CH3-terminated amorphous SiO2 (4.1 Si-CH3 nm⁻²), C atom (in a molecule with no bond to the surface; bonded to 3 H and C) of intact adsorbed BuPO3H2, surface coverage 0.69 nm⁻² by r2SCAN ΔSCF on r2SCAN+rVV10 geometries (remark: not checked against measurements; one small patch, and a learned potential made the glass) → core-level C 1s binding-energy shift (relative to C bonded to 3 H and C in gaseous BuPO3H2) -1.02 eV, initial-state part of the C 1s shift (relative to C bonded to 3 H and C in gaseous BuPO3H2) -0.36 eV, final-state (screening) part of the C 1s shift (relative to C bonded to 3 H and C in gaseous BuPO3H2) -0.66 eV
free pair of neutral phosphorus and nickel atoms, lowest-lying state found, taken as positive with the positive pole at Ni by scalar-relativistic r2SCAN → electric dipole moment μ(r = 0.2 Å) 0.63 D, electric dipole moment μ(r = 0.25 Å) -4.96 D, electric dipole moment μ(r = 0.3 Å) -4.74 D, electric dipole moment μ(r = 0.35 Å) -1.60 D, electric dipole moment μ(r = 0.4 Å) -0.25 D, electric dipole moment μ(r = 0.45 Å) 1.94 D
the gas-phase oxidative addition Co(CO)3 + SiH2Cl2 → Co(SiH2Cl)Cl(CO)3 by transition-state theory with Eckart tunneling on ωB97M-V//ωB97X-D3(BJ) (remark: this method missed its lab check on rates; may be far slower at low pressure) → high-pressure-limit log₁₀(reaction efficiency per collision) at 100 °C -6.3, high-pressure-limit log₁₀(reaction efficiency per collision) at 200 °C -6.2, high-pressure-limit log₁₀(reaction efficiency per collision) at 300 °C -6.0, high-pressure-limit log₁₀(reaction efficiency per collision) at 400 °C -5.9
gas-phase reaction CH3CH2SH + Si(CH3)(OSiH3)3 → CH4 + Si(OSiH3)3(SCH2CH3), second reactant: a molecular model of a methyl; surface modeled: a low-k organosilicate by transition-state theory with Eckart tunneling on r2SCAN-D4//ωB97X-D3(BJ) (remark: not checked against measurements) → log10 k at 100 °C (high-pressure limit, k in cm³ molecule⁻¹ s⁻¹) -45.1, log10 k at 200 °C (high-pressure limit, k in cm³ molecule⁻¹ s⁻¹) -39.1, log10 k at 300 °C (high-pressure limit, k in cm³ molecule⁻¹ s⁻¹) -35.1, log10 k at 400 °C (high-pressure limit, k in cm³ molecule⁻¹ s⁻¹) -32.3
amorphous In-Ga-Zn oxide (In:Ga:Zn = 3:1:2), 12 Ga atoms, defect-free, quenched sample 1 by DFT-r2SCAN (remark: such values missed their lab check; a learned potential made the glass) → mean absolute ⁷¹Ga quadrupolar coupling constant C_Q over all sites 15.3 MHz, average magnitude of C_Q(⁷¹Ga) for the 9 Ga atoms bonded to 4 O 14.7 MHz, average magnitude of C_Q(⁷¹Ga) for the 3 Ga atoms bonded to 5 O 17.0 MHz
H2 on CH2CHCH2-precovered Rh(111) (2.0 CH2CHCH2/nm²), simulation cell of 1.01 nm² in the surface plane by r2SCAN+rVV10//rev-vdW-DF2 (remark: the same calculation in rev-vdW-DF2 missed its lab check on clean surfaces; it may split as it lands; the slab's lower magnetic state isn't used) → E_ads (negative if bound) -0.58 eV, adsorption energy difference from the bare surface (positive if weaker) 0.07 eV
unsupported 8-cation-layer (011) slab cleaved from ferroelectric o-Hf0.5Zr0.5O2 (Pca21), Ps along c, interleaved Hf and Zr atomic layers, double-sided H2O adsorption, 5 per side per 37 Å² cell by r2SCAN+rVV10 (remark: not checked against measurements) → average net cation charge from Bader analysis in cation layer 7, counted from the face with positive bound charge 2.67 e, average net cation charge from Bader analysis in cation layer 8, counted from the face with positive bound charge 2.69 e
non-polar orthorhombic (Pbcn) Hf0.5Zr0.5O2 with Lu on 6.25% of the cation sites and compensating vacancies on 1.56% of the O sites, stress-free, one quasi-random Hf15Zr15Lu2O63 cell by r2SCAN+rVV10 (remark: not checked against measurements) → pseudocubic short-axis length 4.996 Å, length of the middle pseudocubic axis 5.203 Å, longest cell edge in the pseudocubic setting 5.637 Å
cubic yttrium sesquioxide, vacant Y site (Va_Y), charge -2, spin 1/2, on the Y site with 6 O at a mean 2.28 Å, about C1 symmetry, nucleus: O with 3 Y at 2.29 to 2.41 Å, with the most spin by r2SCAN on HSE06 geometries (remark: this charge is never the stable one; in a test radical the isotropic part was over 25% off the all-electron value) → ¹⁷O Fermi contact term -85.3 MHz, ¹⁷O anisotropic HFCC A_aniso (A∥ = A_iso + 2A_aniso) -114 MHz
the gas-phase insertion TiCl4 + SiCl2 → Ti(SiCl3)Cl3 by transition-state theory with Eckart tunneling on r2SCAN-D4//ωB97X-D3(BJ) (remark: the same calculation in ωB97M-V missed its lab check on rates; a lower saddle may exist; overstated, as the saddle lies below the reactants; may be far slower at low pressure) → log10 k at 100 °C (high-pressure limit, k in cm³ molecule⁻¹ s⁻¹) -13.0, log10 k at 200 °C (high-pressure limit, k in cm³ molecule⁻¹ s⁻¹) -13.3, log10 k at 300 °C (high-pressure limit, k in cm³ molecule⁻¹ s⁻¹) -13.4, log10 k at 400 °C (high-pressure limit, k in cm³ molecule⁻¹ s⁻¹) -13.5
clean Ge(001)-2×1, strained by −1.5% in its plane, reaction AsH3(g) → AsH2* + H* (dissociative adsorption) at the two atoms of one dimer (bare Ge and bare Ge), 2.48 nm² cell by r2SCAN+rVV10 (remark: this method missed its lab check on barriers) → Ea from the adsorbed state 0.73 eV, transition-state energy relative to the separated reactants -0.09 eV, reverse activation barrier Ea(rev) 1.65 eV
the reaction Ru(Me-amd)(CO)* → Ru(Me-amd)* + CO* on Ru(10-11), Me-amd: N,N'-dimethylacetamidinate by optB88-vdW//rev-vdW-DF2 (remark: this method puts whole depositions too far uphill; close to its periodic image, so may depend on the cell's size) → ΔE_rxn (species adsorbed separately) 0.02 eV
zinc-blende GaP [F-43m], Y on Ga's site, neutral, 1e20 defects/cm³ by PBEsol (partly with r2SCAN force constants) + T-matrix and Boltzmann transport (remark: the same calculation in r2SCAN missed its lab check; from a small supercell, whose images affect the defect strongly) → mean phonon-defect scattering rate at 0.5 THz (mass perturbation only) 0.00085 ns⁻¹, mean phonon-defect scattering rate at 1 THz (mass perturbation only) 0.017 ns⁻¹, mean phonon-defect scattering rate at 1.5 THz (mass perturbation only) 0.12 ns⁻¹, mean phonon-defect scattering rate at 2 THz (mass perturbation only) 0.86 ns⁻¹, mean phonon-defect scattering rate at 3 THz (mass perturbation only) 7.1 ns⁻¹
the reaction CHOH* → CH* + OH* on Co/Si-terminated CoSi2(110) by rev-vdW-DF2 → C-O bond length in the transition state (breaking bond) 1.98 Å, imaginary frequency of the transition state (magnitude, rigid slab) 322 cm-1, net QTAIM charge on the adsorbate in the transition state -1.37 e, zero-point energy correction to the forward activation energy -0.08 eV
polar orthorhombic (Pca21) Hf0.5Zr0.5O2 with Sb on 12.5% of the cation sites and compensating vacancies on 3.12% of the O sites, fully relaxed Hf14Zr14Sb4O62 supercell, one special quasi-random structure by DFT-HSE06 (remark: not checked against measurements; uncertain, as one strain is very soft) → polycrystalline bulk modulus in the Hill approximation 147 GPa, polycrystalline shear modulus in the Hill approximation 74 GPa
wurtzite GaN with Y on 8.33% of the cation sites, (0001) film at 0% biaxial strain, one quasi-random Ga44Y4N48 cell, lowest unconstrained path found for polarization reversal in 48 formula units by HSE06 on r2SCAN+rVV10 geometries (remark: not checked against measurements) → ferroelectric switching barrier 93.1 meV per formula unit